First-principles data

[r2SCAN meta-GGA] wurtzite ZnO (P63mc), N on O's site next to Na on Zn's site, charge -1, C3v symmetry: mean N–Zn distance (defect N to 3 Zn neighbours) = 1.921 Å, net spin magnetic moment = 1 Bohr magnetons